Q: What does MACE-MPA-0 (machine-learned potential) give for cubic Ba2YPdO6 (#225)?
A: The lowest optical phonon at the zone centre (negative if imaginary) is 30.96 cm⁻¹.

Task: estimate the PET-OMat-S (machine-learned potential) result for Pd6TeSe3 (R3).
Answer: shear modulus (Hill average) 26.48 GPa, Young's modulus (Hill average) 72.02 GPa, highest zone-centre vibration of the computed cell 198.9 cm⁻¹, energy of mixing from Pd3Te2 and Pd3Se2 in the R32 structure 1.830 meV/atom, Poisson's ratio (Hill average) 0.360 and longitudinal speed of sound in a polycrystal 3.812 km/s

Task: estimate the r2SCAN result for wurtzite ZnO (P63mc).
Answer: highest zone-centre vibration of the computed cell 546.5 cm⁻¹

Q: What does r2SCAN give for cubic Cs2NaAlBr6 (#225) (remark: without LO-TO splitting)?
A: The highest zone-center phonon frequency is 276 cm-1.